Simulation summary

a VCr2Mn(110) slab (F-43m, no. 216) (8.0 Å film) was studied in SevenNet-l3i5 (machine-learned potential), where its surface energy equals 3.1 J/m2.